At the r2SCAN+rVV10 level, Ga2RuOS2 (Pc) shows a mean atomic volume of 17.9 Å3/atom.
At the r2SCAN meta-GGA level, CoFe3Nd2Si4 (C222) shows a mean atomic volume of 16.2 Å3/atom.
According to r2SCAN+rVV10, InSiPS2 (P21212) has a mean atomic volume of 25.1 Å3/atom.
According to r2SCAN meta-GGA, AuGa3PtZn (P4/nmm) has a mean atomic volume of 17.9 Å3/atom.
At the r2SCAN+rVV10 level, AuMnPTi (P4/nmm) shows a mean atomic volume of 15.0 Å3/atom.
According to r2SCAN+rVV10, OSeZr (R-3m) has a mean atomic volume of 18.0 Å3/atom.
At the r2SCAN meta-GGA level, AlInO (Pm) shows a mean atomic volume of 16.2 Å3/atom.
At the r2SCAN meta-GGA level, CuSnW2 (P3m1) shows a mean atomic volume of 17.9 Å3/atom.